Relaxed structures from a DFT study of these cases:
- Rh in place of one W atom 1.2 Å below the Si-terminated tetragonal WSi2(112) surface
- Rh in place of one W atom 3.1 Å below the Si-terminated tetragonal WSi2(112) surface
- Rh in place of one W atom 5.1 Å below the Si-terminated tetragonal WSi2(112) surface

They can include metastable forms, forms that only their symmetry keeps from distorting, and reference structures, such as a clean host or a free molecule. Many lattices were held, and may come from another functional. Learned potentials proposed many of the starting structures, and made any amorphous part.

A slab (1 Rh, 48 Si and 19 W atoms), relaxed in rev-vdW-DF2 with the first 20 atoms held:
68
Lattice="9.1245 0 0 -4.5622 9.0855 0 0 0 24" pbc="T T F"
Si 2.281 3.577 5.5
Si 6.843 3.577 5.5
Si -2.281 8.12 5.5
Si 2.281 8.12 5.5
Si 0 2.423 6.17
Si 4.562 2.423 6.17
Si 0 6.966 6.17
Si 4.562 6.966 6.17
W 2.281 1.302 6.821
W 6.843 1.302 6.821
W -2.281 5.844 6.821
W 2.281 5.844 6.821
Si 0 0.18 7.473
Si 4.562 0.18 7.473
Si 0 4.723 7.473
Si 4.562 4.723 7.473
Si 2.281 3.569 8.143
Si 6.843 3.569 8.143
Si -2.281 8.111 8.143
Si 2.281 8.111 8.143
W -0.001 2.438 8.817
W 4.564 2.438 8.817
W -0.001 6.983 8.818
W 4.563 6.983 8.818
Si 2.28 1.301 9.418
Si 6.843 1.304 9.42
Si -2.282 5.847 9.421
Si 2.281 5.845 9.406
Si 0.001 0.157 10.109
Si 4.563 0.156 10.108
Si -0.001 4.697 10.106
Si 4.565 4.697 10.107
W 2.282 3.571 10.763
W 6.844 3.576 10.769
W -2.281 8.115 10.776
W 2.282 8.107 10.782
Si 0 2.451 11.458
Si 4.561 2.451 11.457
Si -0.001 6.991 11.461
Si 4.562 6.991 11.461
Si 2.281 5.832 12.016
Si 2.28 1.296 12.1
Si 6.844 1.305 12.09
Si -2.28 5.84 12.114
W -0.006 0.162 12.733
W 4.567 0.161 12.732
W 0.008 4.708 12.752
W 4.554 4.705 12.754
Si 2.28 3.55 13.362
Si 6.843 3.564 13.357
Si -2.28 8.106 13.375
Si 2.28 8.137 13.397
Si 4.543 2.448 14.216
Si 0.023 2.452 14.222
Si -0.014 6.999 14.218
Si 4.578 7.001 14.216
Rh 2.283 5.856 14.47
W 6.844 1.293 14.642
W 2.281 1.263 14.663
W -2.281 5.794 14.691
Si -0.06 0.146 15.357
Si 4.615 0.145 15.353
Si 0.083 4.722 15.374
Si 4.487 4.726 15.377
Si 6.86 3.477 15.869
Si -2.312 8.055 15.908
Si 2.303 3.508 16.008
Si 2.259 7.994 16.073

A slab (1 Rh, 48 Si and 19 W atoms), relaxed in rev-vdW-DF2 with the first 20 atoms held:
68
Lattice="9.1245 0 0 -4.5622 9.0855 0 0 0 24" pbc="T T F"
Si 2.281 3.577 5.5
Si 6.843 3.577 5.5
Si -2.281 8.12 5.5
Si 2.281 8.12 5.5
Si 0 2.423 6.17
Si 4.562 2.423 6.17
Si 0 6.966 6.17
Si 4.562 6.966 6.17
W 2.281 1.302 6.821
W 6.843 1.302 6.821
W -2.281 5.844 6.821
W 2.281 5.844 6.821
Si 0 0.18 7.473
Si 4.562 0.18 7.473
Si 0 4.723 7.473
Si 4.562 4.723 7.473
Si 2.281 3.569 8.143
Si 6.843 3.569 8.143
Si -2.281 8.111 8.143
Si 2.281 8.111 8.143
W 0 2.439 8.823
W 4.563 2.44 8.83
W 0 6.982 8.826
W 4.562 6.985 8.819
Si 2.281 1.303 9.421
Si 6.842 1.303 9.421
Si -2.281 5.845 9.419
Si 2.28 5.845 9.419
Si 0.001 0.156 10.116
Si 4.563 0.16 10.111
Si 0 4.698 10.073
Si 4.563 4.698 10.111
W 2.265 3.577 10.779
W 6.858 3.577 10.778
W -2.279 8.107 10.774
W 2.279 8.108 10.775
Si 0 7.006 11.449
Si 0.001 2.435 11.454
Si 4.562 2.44 11.461
Si 4.563 6.997 11.461
Si 2.276 1.294 12.107
Si 6.85 1.295 12.107
Si -2.296 5.847 12.088
Si 2.301 5.847 12.085
Rh 0.005 4.703 12.64
W 4.563 0.143 12.731
W 0 0.181 12.741
W 4.563 4.699 12.724
Si 2.31 3.535 13.366
Si 6.821 3.535 13.367
Si -2.264 8.097 13.372
Si 2.262 8.097 13.372
Si 4.562 6.994 14.207
Si 4.559 2.471 14.254
Si -0.002 2.39 14.416
Si 0 7.104 14.384
W -2.263 5.806 14.627
W 2.261 5.808 14.623
W 2.285 1.267 14.658
W 6.843 1.268 14.66
Si -0.013 4.702 15.203
Si -0.003 0.125 15.368
Si 4.563 0.209 15.384
Si 4.549 4.745 15.35
Si 2.21 3.509 15.909
Si 6.74 3.507 15.917
Si -2.325 8.025 15.923
Si 2.298 8.022 15.932

A slab (1 Rh, 48 Si and 19 W atoms), relaxed in rev-vdW-DF2 with the first 20 atoms held:
68
Lattice="9.1245 0 0 -4.5622 9.0855 0 0 0 24" pbc="T T F"
Si 2.281 3.577 5.5
Si 6.843 3.577 5.5
Si -2.281 8.12 5.5
Si 2.281 8.12 5.5
Si 0 2.423 6.17
Si 4.562 2.423 6.17
Si 0 6.966 6.17
Si 4.562 6.966 6.17
W 2.281 1.302 6.821
W 6.843 1.302 6.821
W -2.281 5.844 6.821
W 2.281 5.844 6.821
Si 0 0.18 7.473
Si 4.562 0.18 7.473
Si 0 4.723 7.473
Si 4.562 4.723 7.473
Si 2.281 3.569 8.143
Si 6.843 3.569 8.143
Si -2.281 8.111 8.143
Si 2.281 8.111 8.143
W -0.006 2.431 8.833
W 4.567 2.432 8.833
W 0.024 6.993 8.844
W 4.539 6.992 8.843
Si 2.28 1.307 9.414
Si 6.842 1.329 9.407
Si -2.282 5.845 9.425
Si 2.281 5.813 9.401
Si 0.033 0.163 10.102
Si 4.528 0.164 10.102
Si 0.004 4.702 10.117
Si 4.559 4.701 10.116
W 2.281 3.58 10.768
W 6.843 3.559 10.769
W -2.282 8.109 10.764
Rh 2.279 8.122 10.769
Si -0.003 2.439 11.472
Si 4.566 2.44 11.473
Si -0.032 6.977 11.491
Si 4.594 6.977 11.49
Si 2.281 1.286 12.1
Si 6.844 1.321 12.129
Si -2.281 5.826 12.118
Si 2.282 5.812 12.123
W -0.025 0.133 12.706
W 4.589 0.133 12.705
W 0.009 4.7 12.726
W 4.556 4.699 12.727
Si 2.281 3.543 13.373
Si 6.844 3.557 13.371
Si -2.279 8.088 13.368
Si 2.28 8.09 13.425
Si 0 2.472 14.284
Si 4.559 2.472 14.283
Si -0.002 7.004 14.29
Si 4.559 7.003 14.291
W 2.283 1.256 14.648
W 6.845 1.267 14.663
W -2.279 5.801 14.674
W 2.283 5.81 14.659
Si -0.018 0.167 15.336
Si 4.551 0.166 15.336
Si -0.006 4.71 15.361
Si 4.546 4.708 15.361
Si 2.204 3.48 15.913
Si 6.763 3.479 15.905
Si -2.391 8.033 15.916
Si 2.172 8.026 15.959
